ωB97X-D3(BJ) predicts that gaseous i-C3F7⁻ (singlet, anion of: heptafluoroisopropyl radical) has a C-F bond length (min.) of 1.356 Å, a length of the longest C–F bond of 1.427 Å and a C–C bond distance of 1.471 Å.
ωB97X-D3(BJ) gives gaseous C2F3⁺ (triplet, cation of: trifluorovinyl radical) (remark: a ground state's spin is unsure) a C-F bond length (min.) of 1.245 Å, a length of the longest C–F bond of 1.257 Å and an interatomic distance d(C-C) of 1.415 Å.